Calculated properties

compound, space group, case, method, remark, result
Ga2Al3PAs4, R3m, -, WC, doubtful: it includes the strain energy of another functional's geometry, energy of formation -0.43 eV per atom
BaCaNi, #11, [100] axis strained uniaxially by -1%, r2SCAN meta-GGA, -, "energy relative to the unstrained cell 0.136 meV/atom; uniaxial stress, positive in tension -0.121 GPa"
HfPt₃S₃Se₅, #6, -, HSE06+D3(BJ), -, calculated band gap 0.80 eV
Fr₂Ag₂TiTe₄, #21, -, DFT (PBEsol), -, elastic Debye temperature 140.1 K
WAl, #51, -, HSE06 hybrid DFT, doubtful: it includes the strain energy of another functional's geometry, energy of formation 0.07 eV per atom
PdNi2Ga, P4/mmm, -, HSE03, doubtful: it relaxed to a cell whose proportions differ from the given one's by over 8%, volume 12.9 Å³ per atom
In3AlN3P, Cm, -, HSE06 hybrid DFT, -, calculated smallest direct gap 1.064 eV
InGaP₂, #65, under an applied pressure of 6 GPa, r2SCAN+D3(BJ), -, lowest optical phonon at the zone centre (negative if imaginary) -36.04 cm⁻¹; mean electronic relative permittivity 8.637; long-wavelength refractive index (mean over directions) 2.939
SrAgZn₂Ga, #44, -, DFT (PBEsol), -, longitudinal speed of sound in a polycrystal 3.639 km/s; transverse speed of sound in a polycrystal 1.698 km/s; elastic Debye temperature 208.2 K
CdZn₄S₃Te₂, #160, under an applied pressure of 4 GPa, r2SCAN meta-GGA, without LO-TO splitting, top optical phonon 355 cm⁻¹
Cd₄SeTe₃, #6, "biaxial ε∥ = -1.5%, (001) plane", DFT (PBEsol), -, volume 32.1 Å³ per atom
Mg₂CdZn₂O₅, #160, -, r2SCAN meta-GGA, -, hole mass (harmonic mean over directions) 1.175 m_e
BiSeI, C2/m, -, rVV10, -, hole mass (harmonic mean over directions) 0.649 m_e; shear modulus (Hill average) 8.32 GPa; Young's modulus (Hill average) 22.25 GPa; Poisson's ratio (Hill average) 0.337
NaMoIn2F6, Fm-3m, -, MVS, -, calculated band gap 1.68 eV
CdHg3Se4, P-43m, -, r2SCAN meta-GGA, -, volume 29.5 Å³ per atom
Ti₃ZnC, #194, -, r2SCAN meta-GGA, -, density of states within about 0.2 eV of the Fermi level 0.764 states/eV per atom
HfAuCuIn, #216, -, DFT (PBEsol), -, energy of formation -0.31 eV per atom
KHS, #11, "biaxial ε∥ = -2.4%, (001) plane", DFT (PBEsol), -, lowest optical phonon at the zone centre (negative if imaginary) 48.41 cm⁻¹; mean electronic relative permittivity 3.038; long-wavelength refractive index (mean over directions) 1.743
RbNaMgO₂, #15, -, r2SCAN+D3(BJ), -, energy of formation -1.98 eV per atom
Ge₅C, #156, -, PET-OMat-S (machine-learned potential), -, volume 19.9 Å³ per atom
TiSn₃C₄, #156, -, WC, -, calculated band gap 0.85 eV
CaReF6, R-3, -2% biaxial strain in the (11-20) plane, HSE06 hybrid DFT, -, lowest optical phonon at the zone centre (negative if imaginary) 35.38 cm⁻¹
Ca₄PCl₅, #12, -, DFT (PBEsol), -, volume 26.7 Å³ per atom
Sr₂BN₂I, #166, -, BEEF-vdW, -, shear modulus (Hill average) 15.86 GPa; Young's modulus (Hill average) 42.07 GPa; elastic constant C11 73.09 GPa; elastic constant C12 30.22 GPa; elastic constant C13 22.33 GPa